Calculated properties

Formula & Symmetry & Method & Phonon-limited resistivity along the most conductive direction at 300 K, including spin-orbit coupling [micro-ohm cm] & Electrical resistivity anisotropy ratio (max/min) including spin-orbit coupling & Ziman electron-phonon resistivity at 77 K with SOC [micro-ohm cm] & Relative temperature coefficient of the electron-phonon resistivity, d(ln ρ)/dT, at 300 K with spin-orbit coupling (SOC) [% per K] & Drude momentum relaxation time at T = 300 K including spin–orbit interaction [fs] & Drude plasma frequency ω_p from PBEsol with SOC [eV] \\
\hline
RbY4BiTe4 & R3m & GGA-PBEsol & 40.44 & 57.36 & 11.97 & 0.347 & 9.3 & 2.96 \\
Li5Pd4Pt & P-6m2 & GGA-PBEsol & 3.02 & 4.13 & 0.62 & 0.369 & 31.7 & 6.17 \\